DFT results

r2SCAN+rVV10 run on Ir(111) with 8.8 F per nm² on its terrace, etch step *IrF3 + *F → IrF4(g) (the Ir is an adatom, and takes F from the terrace), 1.02 nm² cell finished: Ir-F distance at the transition state (a bond that the reaction forms) = 2.39 Å, Ir-F distance at the transition state (a bond that the reaction breaks) = 2.77 Å, lower bound on the transition state's imaginary frequency = 119 cm-1